DFT results

In2(CN2)3 [No. 150] was studied in HSE06, where its calculated energy band gap equals 3.3 eV.
Within r²SCAN, KCo4P3 [No. 123] is found to have a shear elastic modulus of 59 GPa and an elastic modulus of 142 GPa.
Within r²SCAN, the K2Th2Se5(021) surface [No. 36] is found to have a surface energy of 0.5 J m-2.
Within HSE06, RaSn2O5 [No. 2] is found to have a calculated energy band gap of 3.6 eV.
AlSi2B4O5N4(OH) [No. 2] was studied in HSEsol, where its calculated energy band gap equals 5.0 eV.
Within r²SCAN+rVV10, Cd2In8SnSe3S13 [No. 160] is found to have a ρ_calc of 4.98 g cm⁻³, an energy relative to competing phases of 10 meV per atom and an atomization energy per atom of 3.54 eV per atom.
BiSiS3 [No. 148] was studied in r²SCAN+rVV10, where its bulk modulus K equals 30 GPa.
Zn3C4H4Cl6 [No. 2] was studied in r²SCAN, where its net magnetization equals 0.0 μB per atom.